Computed values

HISS predicts that Ta3PbC (Cmcm) has a calculated band gap of 0.00 eV.